First-principles data

rhombohedral C₂HfTa [R3̄m]
functional: r2SCAN
spin polarisation of the current, negative for the minority spin: 0.00 %
lowest plasma frequency of any direction: 6.31 eV
highest plasma frequency of any direction: 6.66 eV
resistivity times mean free path: 10.2 10⁻¹⁶ Ω m²
resistivity times mean free path, along the best axis: 9.5 10⁻¹⁶ Ω m²
resistivity times mean free path, along the worst axis: 10.6 10⁻¹⁶ Ω m²

tetragonal Ge₂V [I4/mmm]
functional: r2SCAN
spin polarisation of the current, negative for the minority spin: 0.00 %
lowest plasma frequency of any direction: 3.97 eV
highest plasma frequency of any direction: 5.09 eV
resistivity times mean free path: 12.8 10⁻¹⁶ Ω m²
resistivity times mean free path, along the best axis: 11.6 10⁻¹⁶ Ω m²
resistivity times mean free path, along the worst axis: 16.2 10⁻¹⁶ Ω m²

orthorhombic Lu₃S₂Se₂ [Cmmm]
functional: r²SCAN+rVV10
spin polarisation of the current, negative for the minority spin: 0.00 %
root-mean-square Fermi velocity: 8.30 10⁵ m/s
lowest plasma frequency of any direction: 3.41 eV
resistivity times mean free path: 26.0 10⁻¹⁶ Ω m²
resistivity times mean free path, along the best axis: 23.4 10⁻¹⁶ Ω m²
resistivity times mean free path, along the worst axis: 32.1 10⁻¹⁶ Ω m²

Ta2PdSe6 [C2/m]
functional: r²SCAN+rVV10
spin polarisation of the current, negative for the minority spin: 0.00 %
root-mean-square Fermi velocity: 3.63 10⁵ m/s
lowest plasma frequency of any direction: 0.28 eV
resistivity times mean free path: 81.8 10⁻¹⁶ Ω m²
resistivity times mean free path, along the best axis: 32.9 10⁻¹⁶ Ω m²
plasma frequency along a: 0.30 eV

cubic MgNTi₃ [Pm3̄m]
functional: r2SCAN
spin polarisation of the current, negative for the minority spin: 0.00 %
lowest plasma frequency of any direction: 3.25 eV
highest plasma frequency of any direction: 3.25 eV
resistivity times mean free path: 14.9 10⁻¹⁶ Ω m²
resistivity times mean free path, along the best axis: 14.9 10⁻¹⁶ Ω m²
resistivity times mean free path, along the worst axis: 14.9 10⁻¹⁶ Ω m²

rhombohedral In₃Se₄ [R3̄m]
functional: r²SCAN+rVV10
spin polarisation of the current, negative for the minority spin: 0.00 %
root-mean-square Fermi velocity: 8.81 10⁵ m/s
lowest plasma frequency of any direction: 1.21 eV
resistivity times mean free path: 38.4 10⁻¹⁶ Ω m²
resistivity times mean free path, along the best axis: 26.8 10⁻¹⁶ Ω m²
resistivity times mean free path, along the worst axis: 276.9 10⁻¹⁶ Ω m²

monoclinic Ge₂Os [C2/m]
functional: r2SCAN
spin polarisation of the current, negative for the minority spin: 0.00 %
lowest plasma frequency of any direction: 0.47 eV
highest plasma frequency of any direction: 1.06 eV
resistivity times mean free path: 185.3 10⁻¹⁶ Ω m²
resistivity times mean free path, along the best axis: 106.2 10⁻¹⁶ Ω m²
resistivity times mean free path, along the worst axis: 425.2 10⁻¹⁶ Ω m²

cubic Sc₃Se₄ [Pm3̄m]
functional: r²SCAN+rVV10
spin polarisation of the current, negative for the minority spin: 0.00 %
root-mean-square Fermi velocity: 6.64 10⁵ m/s
lowest plasma frequency of any direction: 3.52 eV
resistivity times mean free path: 26.4 10⁻¹⁶ Ω m²
resistivity times mean free path, along the best axis: 26.4 10⁻¹⁶ Ω m²
resistivity times mean free path, along the worst axis: 26.4 10⁻¹⁶ Ω m²

SnGe2Te4 [R-3m]
functional: r2SCAN
spin polarisation of the current, negative for the minority spin: 0.00 %
lowest plasma frequency of any direction: 3.71 eV
highest plasma frequency of any direction: 3.86 eV
resistivity times mean free path: 19.6 10⁻¹⁶ Ω m²
resistivity times mean free path, along the best axis: 19.5 10⁻¹⁶ Ω m²
resistivity times mean free path, along the worst axis: 19.7 10⁻¹⁶ Ω m²

rhombohedral Bi₃Po₂Te₂ [R3̄m]
functional: r²SCAN+D4
spin polarisation of the current, negative for the minority spin: 0.00 %
root-mean-square Fermi velocity: 6.91 10⁵ m/s
plasma frequency along a: 4.58 eV
plasma frequency along b: 4.58 eV
plasma frequency along c: 3.22 eV
lowest plasma frequency of any direction: 3.22 eV

hexagonal Mo₂N [P6₃/mmc]
functional: r2SCAN
spin polarisation of the current, negative for the minority spin: 0.00 %
lowest plasma frequency of any direction: 4.95 eV
highest plasma frequency of any direction: 5.16 eV
resistivity times mean free path: 7.9 10⁻¹⁶ Ω m²
resistivity times mean free path, along the best axis: 7.8 10⁻¹⁶ Ω m²
resistivity times mean free path, along the worst axis: 8.0 10⁻¹⁶ Ω m²

orthorhombic Ge₂Zr [Cmcm]
functional: r2SCAN
spin polarisation of the current, negative for the minority spin: 0.00 %
lowest plasma frequency of any direction: 2.17 eV
highest plasma frequency of any direction: 4.01 eV
resistivity times mean free path: 25.6 10⁻¹⁶ Ω m²
resistivity times mean free path, along the best axis: 19.2 10⁻¹⁶ Ω m²
resistivity times mean free path, along the worst axis: 55.0 10⁻¹⁶ Ω m²